Calculated properties

Compound; Symmetry; Case; Theory; ω at 50% κph accumulation [cm^-1]; ω at 90% κph accumulation [cm^-1]
Ba2SrSi6O12N2; P-3; at 600 K; DFT-r2SCAN; 75; 619
Na2Ti3O7-type Li₂Ti₃O₇; -; at 300 K; DFT-r2SCAN; 74; 292
Ta₂S; Pbcm, orthorhombic; at 300 K; DFT-r2SCAN; 56; 153
Ba₄SeS₃; P2/m, monoclinic; at 600 K; r2SCAN+rVV10; 44; 100
BaSiS₃; C2/c, monoclinic; at 600 K; r2SCAN+rVV10; 26; 53
monazite-type CaSO4; P21/c; at 600 K; DFT-r2SCAN; 71; 297
InAlSb₂; I-42d, tetragonal; at 600 K; r2SCAN+rVV10; 26; 72
ZnInGaO4; R3m; at 600 K; DFT-r2SCAN; 63; 184
SnSi₂O₆; C2/c, monoclinic; at 300 K; DFT-r2SCAN; 70; 229
CuInSiS₄; I-4, tetragonal; at 300 K; DFT-r2SCAN; 37; 63
CrSnSbO₆; P4₂nm, tetragonal; at 600 K; r2SCAN+U; 86; 203
Mn₂Ru(CN)₆; P-31m, trigonal; at 300 K; DFT-r2SCAN; 56; 139
Al₄SnS₇; Pmn2₁, orthorhombic; at 300 K; DFT-r2SCAN; 32; 146
NiRhTeO₆; P4₂nm, tetragonal; at 600 K; r2SCAN+U; 99; 197
PbSb₂O₆; P-31m, trigonal; at 300 K; DFT-r2SCAN; 96; 301
BaInAlTe₄; P4/nbm, tetragonal; at 300 K; r2SCAN+rVV10; 28; 70
K2Mn3Te4; Ibam; at 300 K; r2SCAN+rVV10; 30; 81
BaCoV2O8; P-3; at 600 K; r2SCAN+U; 62; 430
K₂ZnGe₂O₆; C222₁, orthorhombic; at 300 K; DFT-r2SCAN; 48; 279
LaCuO₃; Ama2, orthorhombic; at 600 K; DFT-r2SCAN; 56; 159
Pt2In2O7; Fd-3m; at 600 K; DFT-r2SCAN; 55; 151
MgFe3Cr8O16; P-4m2; at 300 K; r2SCAN+U; 65; 193
α-alane (AlH₃); -; at 300 K; DFT-r2SCAN; 170; 272
CdZnS2; Cm; at 300 K; DFT-r2SCAN; 38; 82